Computed values

single Cu adatom on the Co(0001) surface alloy with 25 at.% Ir in the outermost layer / r2SCAN+rVV10 (remark: not checked against measurements; the added element's arrangement is assumed) / hopping diffusion barrier in the easiest direction 0.111 eV
AlHMe2 adsorbed on α-quartz SiO2(0001) with 9.7 geminal silanols per nm², coverage 0.70 per nm², intact / ωB97M-V//r2SCAN+rVV10 (remark: the same calculation in r2SCAN+rVV10 missed its lab check; counts from the monomer, though the vapour can be largely dimers) / adsorption energy (negative if bound) -1.11 eV
bare MnO(100), reaction Mn(acac)* + Hacac(g) → Mn(acac)2* + H* (on O) at a top Mn atom (originally bonded to 5 O), 1.35 nm² cell / RPBE//r2SCAN+rVV10 (remark: not checked against measurements; a state may be metastable; a structure isn't fully relaxed) / reaction energy of the ligand's uptake -0.09 eV
amorphous HfO2 with 6.7 OH/nm², hexamethyldisilazane adsorbed, 1.19 nm² supercell / r2SCAN+rVV10 (remark: one patch of a glass that a learned potential made) / change in the cell's dipole moment on adsorption (positive if its positive end points outward) 0.11 e Å / zero-point correction to the adsorption energy 0.07 eV / harmonic entropy of adsorption (250 °C, 1 bar) -209 J/(mol K)
diamond cubic Si (Fd-3m), interstitial Cu, net spin 0 μB at charge +1 and 1 μB at charge 0 / HISS + one-dimensional multiphonon theory with HSE06 coupling (remark: depends on the cell's size; other routes probably dominate; such values missed their lab check badly, and real capture can be far faster) / direct multiphonon capture cross-section at 300 K (electron capture at charge +1) 4.8e-15 cm²
gas-phase reaction SiBrI3 → SiBrI2 + I / CCSD(T)//PBE0-D3(BJ) / reaction enthalpy at 298 K 275.5 kJ/mol
AlMe2Cl adsorbed on 4H-SiC(000-1), with one H on each top C atom, coverage 1.02 per nm², intact / r2SCAN+rVV10 / shortest nonbonded distance from adsorbate Al to surface H 2.85 Å
bare Mo(110) surface, Co atom (in C5H5Co; bonded to 5 C, and to 4 Mo of the surface) of the adsorbed product of the step Co(C5H5)(CO)* → Co(C5H5)* + CO* (earlier: CoCp(CO)2 dissociates at its bond to CO), adsorption density 0.89 nm⁻² / r2SCAN on r2SCAN+rVV10 geometries (remark: the product may have lower forms) / Bader charge of Co (ground state) -0.13 e / Bader charge of Co (with the core hole, counting its charge) -0.14 e / adsorbate's gain of Bader electrons with the core hole (which overstates the charge transfer) 0.98